DFT results

compound  symmetry  case  method  remark  surface energy [J/m^2]
Co3In2O8  C2/m, monoclinic  (110) face, 14.8 Å film  DFT (r2SCAN)  -  1.42
Pd2Te  I4/mmm, tetragonal  (001) face, 8.2 Å film  rev-vdW-DF2  doubtful: it includes the strain energy of another functional's geometry  1.26
Hf4PSi  P4/mcc, tetragonal  (101) face, 8.1 Å film  DFT-PBEsol  -  2.31
LaNiRhSi2  P4/nmm, tetragonal  (100) face, 8.2 Å film  DFT-PBEsol  -  1.75
HfN2Ti2  Immm, orthorhombic  (100) face, 6.2 Å film  DFT-PBEsol  -  3.13
PtSbTe  P213  (001) surface, 13.1 Å film  rev-vdW-DF2  doubtful: it includes the strain energy of another functional's geometry  0.61
AgBi2O3F  P21/m  (010) surface, 3.5 Å film  DFT (LDA)  doubtful: it includes the strain energy of another functional's geometry  0.58
MoNb3Ru  Cmcm, orthorhombic  (001) face, 9.0 Å film  r²SCAN+SOC  -  2.68